| Crystal | Symmetry | System | Method | Remark | Result |
|---|---|---|---|---|---|
| cubic AlPdLi$_2$ | F$\bar{4}$3m | neutral V$_{Pd}$, 32-site supercell | DFT (PBE) | - | mean radial displacement of the defect's first coordination shell (positive outward) -0.039 angstrom; maximum displacement of a host atom from its unrelaxed position 0.188 angstrom |
| tetragonal SnCoCu$_2$S$_4$ | I$\bar{4}$2m | neutral V$_{Sn}$, 32-site supercell | DFT-LDA | doubtful: the moment doesn't fit the electron count, so bands are partly filled on this k-mesh | total spin magnetic moment of the cell 2.603 μB; maximum site-projected spin moment 1.639 μB |
| tetragonal PbSnCs$_4$Cl$_{12}$ | P4/mmm | - | DFT (PBEsol) | - | electron band mass 0.66 m_e |
| rhombohedral Al$_3$Cu | R$\bar{3}$m | (010) face, 8.4 Å slab | EAM (force field) | - | E$_{surf}$ 1.17 J m-2 |
| cubic ZnCoFeCr | F$\bar{4}$3m | (110) face, 8.2 Å slab | DFT (PBEsol) | doubtful | E$_{surf}$ 2.00 J m-2 |
| monoclinic GeSi$_2$ | Cm | As$_{Ge}$ (site 3 of 4), on 1 of 12 sublattice sites | DFT (PBE) | - | calculated widest band gap in the vicinity of the Fermi level 0.261 eV; calculated energy of the lowest unoccupied state relative to the highest occupied state 0.000 eV |
| trigonal SnTiSe$_4$ | P$\bar{3}$m1 | neutral Ti$_{i}$, 24-site supercell | PBE+D3(BJ) | - | maximum displacement of a host atom from its unrelaxed position 0.268 angstrom |
| orthorhombic MgNaF$_3$ | Pnma | (001) face, 8.0 Å slab | r²SCAN+rVV10 | - | calculated band gap E$_g$ 6.70 eV |
| monoclinic NbLuO$_4$ | P2/c | (001) face, 7.8 Å slab | DFT (PBEsol) | - | mean nearest-neighbour (NN) spacing 1.928 angstrom; z$_{max}$ − z$_{min}$ of the slab's atomic positions 7.151 angstrom; separation of the closest pair of atoms 1.836 angstrom |
| rhombohedral Al$_2$AgNi | R3m | - | DFT (PBE) | - | N(E) within ~0.2 eV of E$_F$ 0.496 states/eV per atom; mean Fermi velocity ⟨v$_F$⟩ 5.273 10⁵ m/s |
| trigonal Pb$_2$SSe | P3m1 | neutral S$_{Se}$, 36-atom simulation cell, with respect to the elemental phases | SCAN | doubtful: it includes the strain energy of another functional's geometry | formation energy E$_f$ -0.15 eV |
| orthorhombic Mo$_2$W$_2$NbTa | Amm2 | (010) face, 6.8 Å slab | DFT (PBEsol) | - | work function φ 4.78 eV |